Calculated properties

According to r²SCAN, BeAu2SiTe4 (space group I-4) (remark: without LO-TO splitting) has a highest Γ-point phonon frequency of 423 cm-1.
At the MS2 level, full-Heusler LiPd₂Ge shows a near-Fermi-level density of states (DOS, window half-width ≈ 0.2 eV) of 0.445 states/eV per atom and an average band velocity magnitude at EF of 7.184 10⁵ m/s.
At the PBEsol level, tetragonal CsBaSb (space group P4/nmm) shows a volume per atom of 50 Å³/atom.
At the SCAN+rVV10 level, BiSbIn2O6 (space group Pmn21) (-1% uniaxial strain along [001]) shows a calculated Eg^dir of 2.452 eV.
At the HSE06+D3(BJ) level, trigonal W₄S₅Se₃ (space group P3m1) shows a volume per atom of 18 Å³/atom.
According to r²SCAN, rhombohedral YAgOS (space group R-3m) has a cell parameter a of 3.906 Å, a cell length c of 31.58 Å, a density of 5.845 g/cm3 and a mean nearest-neighbour (NN) spacing of 2.402 Å.
At the HISS level, Ta2VC3 (space group P4/mmm) shows a calculated electronic band gap of 0.0 eV.
According to GFN1-xTB (tight binding), zinc-blende InP (+0.8% uniaxial strain along [110]) has a strain energy Es of 0.364 meV atom⁻¹ and an applied uniaxial stress (σ > 0 for tension) of 0.565 GPa.
At the r²SCAN level, ScCu2NiB (space group P4/mmm) shows a volume per atom of 12 Å³/atom.
At the PBEsol level, TlSiP (space group R3m) (on the lattice of AlSiP) shows a near-Fermi-level density of states (DOS, window half-width ≈ 0.2 eV) of 0.072 states/eV per atom.
According to rVV10, tetragonal MoWS₆ (space group P4cc) (remark: doubtful: the cell and its end members may not have kept one structure) has a WS₃–MoS₃ mixing energy (P4/ncc endmembers as reference) of -0.098 meV atom⁻¹.
At the WC level, Ta2GaB (space group Cm) shows a calculated electronic band gap of 0.0 eV.
At the HISS level, Nb5W2 (space group R-3m) shows a near-Fermi-level density of states (DOS, window half-width ≈ 0.2 eV) of 0.803 states/eV per atom.
According to LDA, TaAu4 (space group I4/mmm) has a volume per atom of 17 Å³/atom.
According to TPSS, tetragonal HfNbZn₆ (space group P4/mmm) has a ΔEf of -0.2 eV per atom.
At the Stillinger-Weber (force field) level, rhombohedral Cd₅ZnSSe₅ (space group R3) (+1% biaxial strain in the (0001) plane, other dimensions held) shows a strain energy Es of 2.233 meV atom⁻¹ and an average of the two in-plane principal stresses (tension taken as positive) of 1.341 GPa.